First-principles data

HISS predicts that the (010) surface of Y2Rh2Zn [Immm] (11.6 Å film) (remark: doubtful: it includes the strain energy of another functional's geometry) has a surface energy of 1.5 J/m2.